Computed values

A pair made of a substitutional B impurity at the Al site and a substitutional B impurity at the Al site in wurtzite AlN (charge -1, spin 1/2, about C1 symmetry, nucleus: Al with 4 N at 1.88 to 1.93 Å, 2.47 Å from the atom with the most spin) was studied in DD-PBE0 on HSE06 geometries (remark: this charge is never the stable one; the isotropic part lacks core polarization), where its ²⁷Al isotropic hyperfine coupling constant equals -10.1 MHz and its ²⁷Al dipolar hyperfine coupling b (A$_{∥}$ = a$_{iso}$ + 2b) equals 5.87 MHz. Within HSE06, Ca on Al's site next to Y on Al's site in alpha-Al2O3 in R-3c (charge 0, spin 1/2, about C1 symmetry, nucleus: Al with 6 O at 1.85 to 1.98 Å, 1.87 Å from the atom with the most spin) (remark: the isotropic part lacks core polarization) is found to have a ²⁷Al isotropic hyperfine coupling constant of -16.0 MHz and a ²⁷Al dipolar hyperfine coupling b (A$_{∥}$ = a$_{iso}$ + 2b) of 0.83 MHz.